Formula & Space group & System & Method & Result \\
\hline
Co & P6$_3$/mmc & (0001) cleavage with S replacing Co atoms at the fracture plane, 4.78 S atoms/nm² (1 per 4 primitive surface cells), charge-neutral supercell, cleaved between atomic layers 1.98 Å apart & PBEsol & largest magnetic moment on any atom after rigid separation by 2.2 Å 1.76 μ_B; max. atomic magnetic moment (rigid cleavage, fully separated) 1.75 μ_B \\
CaRh2P2 & I4/mmm & r2SCAN structure & HSE06 & areal ballistic conductance for transport normal to the (001) plane 0.382 ×10¹⁵ S/m²; areal ballistic conductance for transport normal to the (100) plane 0.282 ×10¹⁵ S/m²; areal ballistic conductance for transport normal to the (110) plane 0.289 ×10¹⁵ S/m²; areal ballistic conductance for transport normal to the (101) plane 0.297 ×10¹⁵ S/m²; areal ballistic conductance for transport normal to the (111) plane 0.296 ×10¹⁵ S/m² \\